Calculated properties

With ωB97X-D3(BJ), we obtain for the gas-phase ligand-exchange reaction Hf(C2H5)Cl3 + Zn(C2H5)2 → Hf(C2H5)2Cl2 + Zn(C2H5)Cl a reaction entropy at 298 K and 1 bar of -2.2 J/(mol K) and a zero-point contribution to the reaction enthalpy of -2.0 kJ/mol. Calculations on the gas-phase ligand-exchange reaction RhHF5 + SiH4 → RhH2F4 + SiH3F with ωB97X-D3(BJ) (remark: a species has a lower, rearranged form; a species is a high-lying quartet, not what would really form) yield a reaction entropy at 298 K and 1 bar of 21.7 J/(mol K) and a zero-point contribution to the reaction enthalpy of -11.6 kJ/mol. Calculations on the gas-phase abstraction Ru(p-cymene)(trimethylenemethane) + CH3 → Ru(cyclo[C(CH(CH3)2)CHCHC(CH2)CHCH])(trimethylenemethane) + CH4 (cymene: p-cymene, tmm: trimethylenemethane) with ωB97X-D3(BJ) yield a reaction entropy at 298 K and 1 bar of -13.2 J/(mol K) and a zero-point contribution to the reaction enthalpy of 4.6 kJ/mol. Calculations on the gas-phase ligand-exchange reaction Ti(CH3)3F + Al(CH3)3 → Ti(CH3)4 + Al(CH3)2F with ωB97X-D3(BJ) yield a reaction entropy at 298 K and 1 bar of 1.0 J/(mol K) and a zero-point contribution to the reaction enthalpy of -3.4 kJ/mol. With ωB97X-D3(BJ), we obtain for the gas-phase addition Mo((CH3)3CN)2(N(CH3)2)2 + BH3 → MoH(BH2NC(CH3)3)((CH3)3CN)(N(CH3)2)2 (remark: a species has a lower, rearranged form) a reaction entropy at 298 K and 1 bar of -180.0 J/(mol K) and a zero-point contribution to the reaction enthalpy of 17.5 kJ/mol. With ωB97X-D3(BJ), we obtain for the bimolecular gas-phase abstraction step GeH3 + NbCl5 → GeH3Cl + NbCl4 a reaction entropy at 298 K and 1 bar of 19.6 J/(mol K) and a zero-point contribution to the reaction enthalpy of 7.1 kJ/mol. Calculations on the gas-phase abstraction Zr(N(CH3)2)4 + OH → Zr(CH3NCH2)(N(CH3)2)3 + H2O with ωB97X-D3(BJ) yield a reaction entropy at 298 K and 1 bar of 6.8 J/(mol K) and a zero-point contribution to the reaction enthalpy of 0.6 kJ/mol. With ωB97X-D3(BJ), we obtain for the gas-phase silylation Ni(Me-amd)2 + SiH4 → Ni(Me-amd)(SiH3) + HMe-amd (HMe-amd: N,N'-dimethylacetamidine, Me-amd: N,N'-dimethylacetamidinate) a reaction entropy at 298 K and 1 bar of 78.4 J/(mol K) and a zero-point contribution to the reaction enthalpy of 7.5 kJ/mol. With ωB97X-D3(BJ), we obtain for the gas-phase ligand exchange Cu(dmap)2 + Zn(C2H5)2 → Cu(C2H5)(dmap) + Zn(C2H5)(dmap) (dmap: 1-dimethylamino-2-propoxide) a reaction entropy at 298 K and 1 bar of 13.6 J/(mol K) and a zero-point contribution to the reaction enthalpy of -0.9 kJ/mol. With ωB97X-D3(BJ), we obtain for the gas-phase reaction InCl3 + PH3 → In(PH2)Cl2 + HCl a reaction entropy at 298 K and 1 bar of 10.9 J/(mol K) and a zero-point contribution to the reaction enthalpy of -2.4 kJ/mol. Calculations on the gas-phase protolysis Sc(Me-amd)3 + H2O2 → Sc(Me-amd)2(OOH) + HMe-amd (HMe-amd: N,N'-dimethylacetamidine, Me-amd: N,N'-dimethylacetamidinate) with ωB97X-D3(BJ) yield a reaction entropy at 298 K and 1 bar of 31.9 J/(mol K) and a zero-point contribution to the reaction enthalpy of 4.9 kJ/mol. Calculations on the gas-phase protolysis SiCl2(NH2)2 + NH3 → SiCl(NH2)3 + HCl with ωB97X-D3(BJ) yield a reaction entropy at 298 K and 1 bar of -3.4 J/(mol K) and a zero-point contribution to the reaction enthalpy of -7.4 kJ/mol. Calculations on the bimolecular gas-phase abstraction step SiCl3 + WBr5 → SiBrCl3 + WBr4 with ωB97X-D3(BJ) yield a reaction entropy at 298 K and 1 bar of -14.4 J/(mol K) and a zero-point contribution to the reaction enthalpy of 1.6 kJ/mol. With ωB97X-D3(BJ), we obtain for the gas-phase oxidative addition Rh(EtCp)(CO) + H2O → RhH(EtCp)(OH)(CO) a reaction entropy at 298 K and 1 bar of -156.2 J/(mol K) and a zero-point contribution to the reaction enthalpy of 6.2 kJ/mol. Calculations on the gas-phase reaction VBr4 + NH3 → VBr3(NH2) + HBr with PBE0-D3(BJ) (remark: not checked against measurements) yield a reaction entropy at 298 K and 1 bar of 15 J/(mol K). With ωB97X-D3(BJ), we obtain for gas-phase silyl group transfer between TaI5 and SiH4 producing Ta(SiH3)I4 and HI a reaction entropy at 298 K and 1 bar of 14.9 J/(mol K). Calculations on the gas-phase ligand exchange Pt(MeCp)(CH3)3 + AlH3 → PtH(MeCp)(CH3)2 + AlH2(CH3) with ωB97X-D3(BJ) yield a reaction entropy at 298 K and 1 bar of 32.5 J/(mol K). Calculations on the gas-phase ligand exchange Hf(N(CH3)2)4 + AlH(CH3)2 → HfH(N(CH3)2)3 + Al(N(CH3)2)(CH3)2 with ωB97X-D3(BJ) yield a reaction entropy at 298 K and 1 bar of -15.7 J/(mol K) and a zero-point contribution to the reaction enthalpy of 6.0 kJ/mol. Calculations on the gas-phase insertion HfCl4 + SiHCl → Hf(SiHCl2)Cl3 with ωB97X-D3(BJ) (remark: the bond is only partly broken in the product) yield a reaction entropy at 298 K and 1 bar of -150.4 J/(mol K) and a zero-point contribution to the reaction enthalpy of 9.4 kJ/mol. Calculations on the gas-phase ligand-exchange reaction NbH3Cl2 + SiH4 → NbH4Cl + SiH3Cl with ωB97X-D3(BJ) yield a reaction entropy at 298 K and 1 bar of 22.5 J/(mol K) and a zero-point contribution to the reaction enthalpy of -2.6 kJ/mol. Calculations on the gas-phase ligand exchange Sn(CH3)4 + AlCl3 → Sn(CH3)3Cl + Al(CH3)Cl2 with ωB97X-D3(BJ) yield a reaction entropy at 298 K and 1 bar of 27.1 J/(mol K) and a zero-point contribution to the reaction enthalpy of -0.9 kJ/mol. With ωB97X-D3(BJ), we obtain for the gas-phase ligand exchange NbH2Cl3 + SiH4 → NbH3Cl2 + SiH3Cl a reaction entropy at 298 K and 1 bar of 6.5 J/(mol K) and a zero-point contribution to the reaction enthalpy of 1.8 kJ/mol.